Formula	Space group	System	Functional	Remark	Result
VZn3Ga3	R-3m	neutral Zn-on-V antisite, 28-atom cell, from the pure elements	DFT-LDA	doubtful: it includes the strain energy of another functional's geometry	ΔEf 2.54 eV
ordered Cd0.25Hg0.75Te	I-42m	-	B3LYP	-	cell volume per atom 37.8 Å³/atom
KAuI4O12	P1	substitutional tin on the iodine site (site 3 of 4), 12.5% Sn	r²SCAN	-	total spin moment ms of the cell 1 μB; maximum atom-resolved spin moment 0.269 μB
PtAgCu2	P4/mmm	-	EAM (force field)	doubtful: it relaxed to a cell whose proportions differ from the given one's by over 8%	cell volume per atom 13.8 Å³/atom
VS2	Cmce	isolated sheet, 4 layers	rev-vdW-DF2	-	cleaving energy 0.45 J/m2
Y6In2C	Fm-3m	-	GGA-PBEsol	-	bulk modulus 62 GPa
Ca2MoO5(100)	C2	4.3 Å film	HSE	-	valence band maximum below the vacuum level 5.68 eV
Mg2YCu2Ge2	R-3m	substitutional arsenic on the germanium site, 1 in 14	r²SCAN	-	a 4.211 Å; unit-cell edge length c 24.34 Å; average nearest-neighbor distance at the 3-coordinate dopant site 2.447 Å; relative change in mean atomic volume -0.212 %